Computed values

r2SCAN ΔSCF on r2SCAN+rVV10 geometries predicts that a Ni atom (in C3NiO3; bonded to 3 C, and to O of the surface) of the adsorbed product of the step Ni(CO)4 → Ni(CO)3* + CO on hydroxylated monoclinic HfO2(-111), with 2.3 terminal OH and 2.3 bridging OH per nm² (coverage 0.76 per nm²) (remark: not checked against measurements; the product may have lower forms; less sure for a transition metal in a compound) has a core-level Ni 2p3/2 binding-energy shift (relative to Ni bonded to 4 C in gaseous Ni(CO)4) of -2.00 eV, an initial-state part of the Ni 2p3/2 shift (relative to Ni bonded to 4 C in gaseous Ni(CO)4) of -0.90 eV and a final-state (screening) part of the Ni 2p3/2 shift (relative to Ni bonded to 4 C in gaseous Ni(CO)4) of -1.10 eV.